Simulation summary

Within GGA-PBEsol, Ga3Ru4Zr (P4/mmm) is found to have a wavenumber of the lowest-lying optical phonon at the Brillouin zone centre (negative if imaginary) of 110.3 cm-1, an e-ph resistivity at 300 K (I ∥ ab) of 17.46 μΩ·cm, a phonon-limited electrical resistivity ρ_c at 300 K of 19.26 μΩ·cm, an e-ph coupling constant of 0.322 and an average distance an electron travels between collisions at 300 K of 5.788 nm.
CN2OZr4 (P2/m) was studied in r²SCAN, where its theoretical density equals 7.077 g cm⁻³, its average nearest-neighbor distance ⟨d_NN⟩ equals 2.278 angstrom, its lattice parameter along the a axis equals 5.640 angstrom, its lattice parameter b equals 3.269 angstrom, its c-axis lattice parameter equals 5.681 angstrom and its lattice parameter β (conventional cell) equals 109.4 degrees.
Ta4N3 (I4/mmm) was studied in SG4, where its average volume per atom equals 11.6 Å³/atom.
Within DFT-LDA, GaLaSiY (Amm2) is found to have an E_f of -0.74 eV/atom.
Ba2Ca4HfO8 (I4/mmm) was studied in DFT-LDA, where its E_f equals -3.34 eV/atom.
Au3SSe3V (R3m) (in the unit cell of Ag3VSSe3) was studied in PET-OMAD-S+D3(BJ) (machine-learned potential) (remark: without LO-TO splitting), where its highest optical phonon frequency at Γ equals 372 cm-1.
Within GGA-PBEsol, chalcopyrite As2GeMg (under 2 GPa pressure) is found to have an average volume per atom of 23.8 Å³/atom.
Within vdW-DF3-opt2, ZrTiAg2Cu2In2 (P-4m2) (on the lattice of ZrTiPd2Cu2In2) is found to have a density of electronic states g(E) within roughly 0.2 eV on either side of the Fermi level of 0.451 states/eV per atom.
AlCuSe2 (P4_2/m) was studied in r²SCAN, where its wavenumber of the lowest-lying optical phonon at the Brillouin zone centre (negative if imaginary) equals 48.56 cm-1.
Within GGA-PBEsol, Ag2CdGeSe2Te2 (C2) (+0.5% uniaxial strain parallel to [010]) (remark: without LO-TO splitting) is found to have a highest optical phonon frequency at Γ of 248 cm-1.
Within r2SCAN+SOC, As2PdTi6 (P-62m) is found to have a density of electronic states g(E) within roughly 0.2 eV on either side of the Fermi level of 0.759 states/eV per atom.
AgAlTaTi (Pmmm) was studied in GGA-PBEsol (remark: doubtful: it relaxed to a cell whose proportions differ from the given one's by over 8%; without LO-TO splitting), where its highest optical phonon frequency at Γ equals 309 cm-1.
CaO3 (Aea2) ((001)-plane biaxial strain: +1.5%) was studied in DFT-LDA, where its elastic strain energy equals 2.207 meV atom⁻¹ and its half-trace of the in-plane stress tensor (compression negative) equals 2.383 GPa.
Au2CsF8Rb (Imm2) was studied in r²SCAN, where its highest Γ-point phonon frequency of the simulation cell equals 590.1 cm-1.
Within r2SCAN+rVV10, CuV2O6 (P-1) (+1% uniaxial strain along [001], other dimensions held) is found to have a magnetic moment per atom of 0.11 Bohr magnetons per atom.
Within vdW-DF-cx, Ba2O6SnZr (I4/m) is found to have an average volume per atom of 14.6 Å³/atom.